Computed values

methyl-terminated OSG (SiCOH) with Me/Si ≈ 0.33 (Si30C10O55H30 cell), one CO2 molecule, single-cell bottleneck, center-to-nearest-atom distance 1.24 Å in the pristine glass, closest approach 2.37 Å between C and H, evaluated at the transition state by r2SCAN+rVV10 (remark: the glass is a bond-switching model; one of the path's saddles is unconfirmed, so the barrier may be too low) => harmonic wavenumber of the guest with the glass held still (highest mode) 2410 cm-1, harmonic wavenumber of the guest with the glass held still (2nd highest mode) 1350 cm-1, harmonic wavenumber of the guest with the glass held still (3rd highest mode) 640 cm-1, harmonic wavenumber of the guest with the glass held still (4th highest mode) 630 cm-1, harmonic wavenumber of the guest with the glass held still (5th highest mode) 190 cm-1, harmonic wavenumber of the guest with the glass held still (6th highest mode) 140 cm-1
organosilicate glass (SiCOH) with two methyl groups to three Si (modelled as Si27C18O45H54), one CH4 molecule, at one cell's bottleneck, centred 1.77 Å from the nearest atom of the undisturbed glass, closest contact H to H 2.15 Å, at the transition state by r2SCAN+rVV10 (remark: the glass is a bond-switching model; the gas only turns or shifts at the saddle; one of the path's saddles is unconfirmed, so the barrier may be too low; a lower path may be missing; the top is approximate, as no saddle converged) => harmonic wavenumber of the guest with the glass held still (7th highest mode) 1330 cm-1, harmonic wavenumber of the guest with the glass held still (8th highest mode) 1320 cm-1, harmonic wavenumber of the guest with the glass held still (9th highest mode) 1310 cm-1, harmonic wavenumber of the guest with the glass held still (10th highest mode) 380 cm-1, harmonic wavenumber of the guest with the glass held still (11th highest mode) 230 cm-1, harmonic wavenumber of the guest with the glass held still (12th highest mode) 200 cm-1
a-HfSiO4, one triplet O2 molecule, at rest in the lowest-energy site of one cell, centered 2.92 Å from the nearest atom of the pristine glass, shortest O–O contact 2.89 Å by r2SCAN+rVV10 (remark: a learned potential made the glass; the search can miss sites where the gas takes an electron or reacts) => harmonic wavenumber of the guest with the glass held still (highest mode) 1630 cm-1, harmonic wavenumber of the guest with the glass held still (2nd highest mode) 130 cm-1, harmonic wavenumber of the guest with the glass held still (3rd highest mode) 110 cm-1, harmonic wavenumber of the guest with the glass held still (4th highest mode) 90 cm-1, harmonic wavenumber of the guest with the glass held still (5th highest mode) 80 cm-1, harmonic wavenumber of the guest with the glass held still (6th highest mode) 50 cm-1
densified SiO2 glass, one CH4 molecule, single-cell bottleneck in a ring containing 8 silicon and 8 oxygen atoms, center-to-nearest-atom distance 1.65 Å in the pristine glass, closest approach 1.94 Å between H and O, evaluated at the transition state by r2SCAN+rVV10 (remark: the glass is a bond-switching model) => harmonic wavenumber of the guest with the glass held still (highest mode) 3340 cm-1, harmonic wavenumber of the guest with the glass held still (2nd highest mode) 3250 cm-1, harmonic wavenumber of the guest with the glass held still (3rd highest mode) 3220 cm-1, harmonic wavenumber of the guest with the glass held still (4th highest mode) 3090 cm-1, harmonic wavenumber of the guest with the glass held still (5th highest mode) 1630 cm-1, harmonic wavenumber of the guest with the glass held still (6th highest mode) 1590 cm-1
organosilicate glass (SiCOH) with CH3/Si = 1 (Si22C22O33H66 model), one CO molecule, at rest in the lowest-energy site of one cell, centered 2.7 Å from the nearest atom of the pristine glass, shortest contact O–H 2.52 Å by r2SCAN+rVV10 (remark: the glass is a bond-switching model) => harmonic wavenumber of the guest with the glass held still (highest mode) 2180 cm-1, harmonic wavenumber of the guest with the glass held still (2nd highest mode) 150 cm-1, harmonic wavenumber of the guest with the glass held still (3rd highest mode) 130 cm-1, harmonic wavenumber of the guest with the glass held still (4th highest mode) 90 cm-1, harmonic wavenumber of the guest with the glass held still (5th highest mode) 80 cm-1, harmonic wavenumber of the guest with the glass held still (6th highest mode) 60 cm-1
borophosphosilicate glass with three B and two P to 14 Si (modelled as Si28B6P4O75), one Xe atom, at one cell's bottleneck, in a ring of 5 Si, 2 P and 7 O atoms, centred 0.87 Å from the nearest atom of the undisturbed glass, closest contact Xe to O 2.87 Å, at the transition state by r2SCAN+rVV10 (remark: the glass is a bond-switching model; bonds of the glass change; counted from a lower form of the glass) => harmonic wavenumber of the guest with the glass held still (highest mode) 150 cm-1, harmonic wavenumber of the guest with the glass held still (2nd highest mode) 130 cm-1
amorphous SiBCN (hydrogen content 8 at.%, cell composition Si28B24N54C8H10), one H2 molecule, one cell's permeation bottleneck, transition state, inside a 4 Si/5 B/9 N ring, center 1.78 Å from the nearest original glass atom position, tightest contact 1.84 Å from H to H by r2SCAN+rVV10 (remark: the glass is a bond-switching model; for the intact gas, which may also react with the glass) => harmonic wavenumber of the guest with the glass held still (highest mode) 4360 cm-1, harmonic wavenumber of the guest with the glass held still (2nd highest mode) 560 cm-1, harmonic wavenumber of the guest with the glass held still (3rd highest mode) 460 cm-1, harmonic wavenumber of the guest with the glass held still (4th highest mode) 330 cm-1, harmonic wavenumber of the guest with the glass held still (5th highest mode) 170 cm-1
hydrogenated amorphous SiCN with 39 atomic percent hydrogen (simulated as Si36N22C28H54), one He atom, at rest in the lowest-energy site of one cell, centered 2.29 Å from the nearest atom of the pristine glass, shortest contact He–H 2.30 Å by r2SCAN+rVV10 (remark: the glass is a bond-switching model) => harmonic wavenumber of the guest with the glass held still (highest mode) 120 cm-1, harmonic wavenumber of the guest with the glass held still (2nd highest mode) 100 cm-1, harmonic wavenumber of the guest with the glass held still (3rd highest mode) 90 cm-1
a-Si4O5N2, one Xe atom, at rest in the lowest-energy site of one cell, centered 3.16 Å from the nearest atom of the pristine glass, shortest contact Xe–O 3.22 Å by r2SCAN+rVV10 (remark: a learned potential made the glass) => harmonic wavenumber of the guest with the glass held still (highest mode) 90 cm-1, harmonic wavenumber of the guest with the glass held still (2nd highest mode) 50 cm-1, harmonic wavenumber of the guest with the glass held still (3rd highest mode) 40 cm-1
amorphous SiOCN with 11% H (modelled as Si40O40N18C10H14), one CO2 molecule, at one cell's bottleneck, in a ring of 10 Si, 3 C and 7 O atoms, centred 1.48 Å from the nearest atom of the undisturbed glass, closest contact O to H 2.06 Å, at the transition state by r2SCAN+rVV10 (remark: the glass is a bond-switching model; for the intact gas, which may also react with the glass) => harmonic wavenumber of the guest with the glass held still (7th highest mode) 160 cm-1, harmonic wavenumber of the guest with the glass held still (8th highest mode) 80 cm-1